gaseous Pt(CO)3(SMe2), name: tricarbonyl(dimethyl sulfide)platinum by B2GP-PLYP-D3(BJ)//ωB97X-D3(BJ) (remark: not checked against measurements) → ionisation energy (vertical) 8.12 eV, first adiabatic ionization energy 7.55 eV, adiabatic electron affinity for forming the anion as weakly bound fragments 0.97 eV, anion vertical detachment energy (anion consists of loosely bound fragments) 1.57 eV
clean β-Si3N4(0001) surface, N atom (in C6H18N3Ti; bonded to 2 C and Ti, and to Si of the surface; one of 2 alike) of reacted Ti(NMe2)4 (split into C6H18N3Ti (on N and Si) and C2H6N (on Si)), θ = 0.67 nm⁻² by HSE06 ΔSCF on r²SCAN+rVV10 geometries (remark: not checked against measurements; the surface is metastable, as it has a lower form; other products may be lower) → ΔBE(N 1s) vs. N bonded to 2 C and Ti in Ti(NMe2)4(g) 1.65 eV
H interstitial near the SiO2/GaN(1-100) interface, within amorphous SiO2, 0.1 Å off interface 1, attached to 1 O in charge state q = +1, to 1 Si in charge state q = -1 by HISS (remark: one site in one model; the H stays a proton, with its electrons on the stack's own atoms; its depth differs with its charge; the same calculation in HSE06 missed its lab check) → effective U for charge state 0 -0.90 eV
magnesium-substituted bulk AlN in the graphite-like hexagonal phase (sheets held planar, 12.5% of cations substituted, compensated by removing 4.17% of the nitrogen), zero stress, one Al42Mg6N46 special quasirandom structure (SQS) by HSE06 on r²SCAN+rVV10 geometries (remark: not checked against measurements) → ΔEv relative to wurtzite (anion alignment) 0.92 eV, ΔCBM vs. wurtzite, anion alignment 0.16 eV
a free-standing (101) film of 6 cation layers cut from tetragonal (P42/nmc) Hf0.5Zr0.5O2, indexed on a 3.6 × 3.6 × 5.2 Å cell, Hf and Zr in alternate planes, bare, doped with 2 Lu for Hf and 1 O vacancy per 45 Å² cell, dopants in the middle layers by r²SCAN+rVV10 (remark: not checked against measurements; the doped film is only metastable; includes a rearrangement of a face) → lutetium dissolution energy (bixbyite Lu2O3 in, monoclinic HfO2 out) -0.072 eV per Lu, unsigned change in vacuum-level step relative to the undoped film 0.41 eV
gaseous InCl2(hfac), name: dichloro(hexafluoroacetylacetonato)indium by B2GP-PLYP-D3(BJ)//ωB97X-D3(BJ) (remark: not checked against measurements) → ionisation energy (vertical) 10.66 eV, first adiabatic ionization energy 9.94 eV, VEA 1.87 eV, adiabatic electron affinity 2.53 eV, vertical detachment energy of the anion 3.06 eV
amorphous oxide of Ga and Zn in the atomic ratio 5:1, O atom (of a hydroxyl; neighbours Ga at 1.91 Å (which has 4 O), Ga at 1.94 Å (5 O); H at 0.970 Å; 0.97 Å from the defect) at interstitial H (charge +1; as a hydroxyl; nearest metals Ga at 2.4 Å, Ga at 2.5 Å, Ga at 2.9 Å, Ga at 3.0 Å and Ga at 3.0 Å) by r²SCAN ΔSCF (remark: a learned potential made the glass; without the cell's charged background, about 0.2 eV higher per unit of positive charge) → O 1s XPS binding energy shift vs. the mean over O atoms in the defect-free film 1.72 eV
gallium nitride, Mn-B pair (Mn(Ga)–B(Ga)), charge +1, spin 3/2, about C1 symmetry, nucleus: Mn with 4 N at 1.87 to 1.94 Å, part of the defect and with the most spin by DFT-HSE06 (remark: transition-metal guests' couplings missed their lab check; the orbital term is left out, and may be large) → ⁵⁵Mn isotropic hyperfine coupling constant -80.8 MHz, ⁵⁵Mn dipolar HFC constant (A∥ − A_iso)/2 -23.5 MHz
polar Pca2₁ phase of Hf0.5Zr0.5O2 with 6.25 cat.% Al and F on 3.12% of anion sites, fully relaxed at zero stress, one Hf15Zr15Al2O62F2 special quasirandom structure, uniform switching path that exchanges the polar and spacer layers by DFT (LDA) (remark: not checked against measurements) → energy offset of the reversed-polarization state from the starting state, without dopant migration 30.0 meV per formula unit, ferroelectric polarization Ps along c, half of the total reversal 2P_s 49.0 μC cm⁻²
a-In–Ga–Zn–O with cation ratio In:Ga:Zn = 1:1:4, O atom (bonded to 1 In, 1 Ga and 1 Zn; 3.72 Å from the defect) at an O vacancy with one H 3.4 Å away (charge -1; as H on metal; the missing O was bonded to 1 Ga and 2 Zn; the metals nearest to the vacant site are Zn at 1.6 Å, Zn at 1.7 Å, Zn at 2.1 Å, Zn at 2.2 Å and Zn at 3.3 Å) by DFT-r2SCAN (remark: such values missed their lab check; a learned potential made the glass; it may ionize in a larger cell; metals trap two of the electrons, and in HSE06 such forms are almost never as stable as charge +1; includes a lasting rearrangement of the glass) → ¹⁷O quadrupolar coupling constant C_Q 4.91 MHz, EFG tensor asymmetry 0.33
otherwise clean GaSb(110), reaction Cl* + H* → HCl(g) (recombinative desorption) at two bonded surface atoms (Ga-Cl and Sb-H), 1.58 nm² cell by rev-vdW-DF2//r²SCAN+rVV10 (remark: not checked against measurements) → E_rxn to fully separated products 0.96 eV, energy change of reaction up to the adsorbed products 0.73 eV, energy needed to release the adsorbed product into the gas phase 0.23 eV
decomposition of surface-bound CCO to surface-bound C2 and O on Mo(321) already carrying 18.9 O adatoms per nm², cell cross-section 1.11 nm^2 by harmonic transition-state theory on RPBE//rev-vdW-DF2 (remark: the surface itself rearranges; the layer rearranges into a lower form than its reference; an adsorbed state may be short-lived; the layer has a lower arrangement that the search missed; the barrier may be too high, as the path starts above the reactants' lowest state; counts from the reactant's rearranged layer; the top may be too high, as its layer is in a higher form than the reactant's; may include a further rebuilding of the surface) → log10 of the rate constant of the forward reaction in s⁻¹ at 200 °C -32.5, log10 of the rate constant of the forward reaction in s⁻¹ at 300 °C -24.8, log10 of the rate constant of the forward reaction in s⁻¹ at 400 °C -19.4